DFT results

Crystal & Space group & System & Theory & Remark & Result \\
\hline
AlMg$_3$Zn$_8$ & R3m & - & PET-OMat-S (machine-learned potential) & - & elastic stiffness coefficient c$_{44}$ 11.89 GPa; Hill-averaged Poisson ratio 0.386 \\
S$_2$Se$_2$TiZr & P2/m & 2D form, 1 layer & mBEEF & - & ionization potential 6.06 eV \\
(100)-oriented Al$_2$CaSe$_4$ surface & I422 & 7.4 Å film & WC & - & electron affinity χ 3.29 eV \\
(110)-oriented PbSSe$_2$Sn$_2$ surface & I4/mmm & 11.8 Å film & r²SCAN & doubtful: it includes the strain energy of another functional's geometry & surface formation energy 0.14 J/m² \\
IrNi & R-3m & (10-10) surface, 6.1 Å film & SCAN+rVV10 & - & DOS within ~0.2 eV of E$_F$ 1.440 states/eV per atom \\
Hf$_5$S$_5$Se$_3$Te$_2$ & Cm & - & HSE06+D3 & - & calculated band gap 0.61 eV \\
AsGa$_2$In$_2$P$_3$ & P3m1 & - & PET-OMAD-S (machine-learned potential) & - & volume per atom 23.4 Å3/atom \\
AlCu$_2$Se$_4$Zn & I$\bar{4}$2m & cadmium atom occupying an aluminum lattice site (Cd$_{\mathrm{Al}}$), 1 in 4 & r²SCAN & - & DOS within ~0.4 eV of E$_F$ 0.522 states/eV per atom \\
B19 TiPt & Pmma & (110) surface, 8.2 Å film & r2SCAN+SOC & doubtful: it includes the strain energy of another functional's geometry & surface formation energy 2.06 J/m² \\
A15 CoV$_3$ & - & lithium atom occupying a cobalt lattice site (Li$_{\mathrm{Co}}$), 1 in 8 & HSE & - & DOS within ~0.4 eV of E$_F$ 0.612 states/eV per atom \\
(11$\bar{2}$0)-oriented Co$_2$Ni$_7$ surface & P$\bar{3}$1m & 8.5 Å film & HSE12 & - & calculated band gap 0.00 eV \\
(110)-oriented AlGa$_4$La surface & Cmcm & 4.3 Å film & HSE & - & calculated band gap 0.00 eV \\
CdHgS$_4$Zn$_2$ & Pm & - & HSE & - & calculated band gap 1.77 eV \\
BaSrNCl & R3m & - & DD-r2SCANH & - & calculated maximum bandgap in the neighbourhood of the Fermi energy 3.172 eV; calculated gap between the highest occupied and lowest unoccupied levels 3.172 eV \\
(010)-oriented AlGa$_2$P$_2$Sb surface & Cm & 8.0 Å film & r²SCAN & - & surface formation energy 0.75 J/m² \\
Ag$_3$AuS$_2$ & Ibam & - & GGA-PBEsol & doubtful: it relaxed to a cell whose proportions differ from the given one's by over 8% & calculated lowest direct band-gap energy E$_{dir}$ 0.541 eV \\